{"compound": "low-cristobalite SiO₂(101) (single-silanol coverage: 4.9 nm⁻²)", "system": "band of the Si-O stretch of OH bonded to Si (mixed with the motion of the slab's own bonds; the higher in wavenumber of 2 such; one mode per cell) at the reacting site before the step O-Hf(C5H5)(NMe2)2* → O-HfH(C5H5)(NMe2)* + MeN=CH2 (earlier: HfCp(NMe2)3 binds at O-H and loses NMe2 as HNMe2), computational cell 1.6 nm² in area", "method": "rev-vdW-DF2", "mean length of the stretching bonds [Å]": 1.623}